DFT results

We ran DFT-LDA on wurtzite ZnS with Cd on 41.7% of the cation sites (stress-free, one quasi-random Zn28Cd20S48 cell) (remark: not checked against measurements) and found that its c-axis longitudinal acoustic velocity with piezoelectric stiffening is 5.36 km/s.
We ran r2SCAN+rVV10 on (Sr, Hf)-codoped w-AlN with Sr on 12.5% and Hf on 12.5% of cation sites (fully relaxed, single Al<sub>36</sub>Sr<sub>6</sub>Hf<sub>6</sub>N<sub>48</sub> SQS) and found that its c-axis longitudinal acoustic velocity with piezoelectric stiffening is 7.73 km/s.
When w-GaN:Cr with Cr at 8.33% of cation sites (fully relaxed, single Ga<sub>44</sub>Cr<sub>4</sub>N<sub>48</sub> SQS) is calculated with r2SCAN+rVV10 (remark: not checked against measurements; the gap is narrow, which makes responses unsure), the c-axis longitudinal acoustic velocity with piezoelectric stiffening is 7.99 km/s.